DFT results

[transition-state theory on r2SCAN+rVV10] SiO2 in non-crystalline form, one H2 molecule (remark: a learned potential made the glass; uncertain by an order of magnitude or more; in some cells one of the path's saddles is unconfirmed, so the barrier may be too low): log10 of the permeability coefficient in mol/(m·s·Pa) at infinite dilution and 200 °C, median over 5 simulation cells = -16.7, log10 of the permeability coefficient in mol/(m·s·Pa) at infinite dilution and 400 °C, median over 5 simulation cells = -15.6, log10 of the permeability coefficient in mol/(m·s·Pa) at infinite dilution and 900 °C, median over 5 simulation cells = -14.3
[transition-state theory on r2SCAN+rVV10] phosphosilicate glass with one P to eight Si (modelled as Si32P4O74), one CO2 molecule, at one cell's bottleneck, in a ring of 10 Si and 10 O atoms, centred 2.09 Å from the nearest atom of the undisturbed glass, closest contact C to O 2.52 Å (remark: not checked against measurements; the glass is a bond-switching model; may hold only below about 10^4 Pa; uncertain by an order of magnitude or more; a real film may be far more permeable): log_10 of the 25 °C dilute-gas permeability through that cell, expressed in mol s⁻¹ m⁻¹ Pa⁻¹ = -27.7
[transition-state theory on r2SCAN+rVV10] hydrogenated amorphous carbon with 36 atomic percent hydrogen (simulated as C96H54), one H2O molecule, at one cell's bottleneck, in a ring of 26 C atoms, centred 1.39 Å from the nearest atom of the undisturbed glass, closest contact H to H 1.83 Å (remark: not checked against measurements; the glass is a bond-switching model; may hold only below about 10^3 Pa; for the intact gas, which may also react with the glass; uncertain by an order of magnitude or more; a real film may be far more permeable): log_10 of the 25 °C dilute-gas permeability through that cell, expressed in mol s⁻¹ m⁻¹ Pa⁻¹ = -43.0
[transition-state theory on rev-vdW-DF2 on r2SCAN+rVV10 geometries] amorphous Si:H at 10 at.% H concentration (cell composition H12Si108), one NH3 molecule (remark: not checked against measurements; a learned potential made the glass; may hold only below about 10^-5 Pa; for the intact gas, which may also react with the glass; uncertain by an order of magnitude or more; a real film may be far more permeable; in some cells the gas only turns or shifts at the saddle, or the barrier is only a lower bound for its path, or a lower path may be missing, or the top is approximate, as no saddle converged, or what the saddle joins is unconfirmed, or another electronic state may be lower): log10 of the permeability coefficient in mol/(m·s·Pa) at infinite dilution and 25 °C, median over 5 simulation cells = -59.2
[transition-state theory on r2SCAN+rVV10] a-SiCN:H with 39 at.% H (modeled as Si36N22C28H54), one CH4 molecule, at one cell's bottleneck, centred 1.97 Å from the nearest atom of the undisturbed glass, closest contact H to H 1.70 Å (remark: not checked against measurements; the glass is a bond-switching model; uncertain by an order of magnitude or more; a real film may be far more permeable): log_10 of the 25 °C dilute-gas permeability through that cell, expressed in mol s⁻¹ m⁻¹ Pa⁻¹ = -28.7, log_10 of the 200 °C dilute-gas permeability through that cell, expressed in mol s⁻¹ m⁻¹ Pa⁻¹ = -23.7, log_10 of the 400 °C dilute-gas permeability through that cell, expressed in mol s⁻¹ m⁻¹ Pa⁻¹ = -21.2
[transition-state theory on rev-vdW-DF2 on r2SCAN+rVV10 geometries] a-SiCN:H with 21 at.% H (modeled as Si46N32C26H28), one N2 molecule (remark: not checked against measurements; the glass is a bond-switching model; for the intact gas, which may also react with the glass; may be too low, as a cell with no path isn't counted; uncertain by an order of magnitude or more; a real film may be far more permeable; in some cells the gas only turns or shifts at the saddle, or the gas is partly an ion, which semilocal DFT favours, or the top is approximate, as no saddle converged): log10 of the permeability coefficient in mol/(m·s·Pa) at infinite dilution and 25 °C, median over 4 simulation cells = -52.7, log10 of the permeability coefficient in mol/(m·s·Pa) at infinite dilution and 200 °C, median over 4 simulation cells = -38.9, log10 of the permeability coefficient in mol/(m·s·Pa) at infinite dilution and 400 °C, median over 4 simulation cells = -31.9
[transition-state theory on r2SCAN+rVV10] Si4O5N2 in non-crystalline form, one Cl2 molecule, at one cell's bottleneck, in a ring of 8 Si, 2 N and 6 O atoms, centred 1.82 Å from the nearest atom of the undisturbed glass, closest contact Cl to O 2.64 Å (remark: not checked against measurements; a learned potential made the glass; for the intact gas, which may also react with the glass; uncertain by an order of magnitude or more; a real film may be far more permeable): log_10 of the 25 °C dilute-gas permeability through that cell, expressed in mol s⁻¹ m⁻¹ Pa⁻¹ = -49.3, log_10 of the 200 °C dilute-gas permeability through that cell, expressed in mol s⁻¹ m⁻¹ Pa⁻¹ = -37.1, log_10 of the 400 °C dilute-gas permeability through that cell, expressed in mol s⁻¹ m⁻¹ Pa⁻¹ = -30.9, log_10 of the 900 °C dilute-gas permeability through that cell, expressed in mol s⁻¹ m⁻¹ Pa⁻¹ = -24.4
[transition-state theory on r2SCAN+rVV10] organosilicate glass (SiCOH) with CH3/Si = 2/3 (Si27C18O45H54 model), one HF molecule, at one cell's bottleneck, centred 2.43 Å from the nearest atom of the undisturbed glass, closest contact H to H 2.20 Å (remark: not checked against measurements; the glass is a bond-switching model; may hold only below about 10^3 Pa; a lower path may be missing; uncertain by an order of magnitude or more; a real film may be far more permeable): log_10 of the 25 °C dilute-gas permeability through that cell, expressed in mol s⁻¹ m⁻¹ Pa⁻¹ = -9.9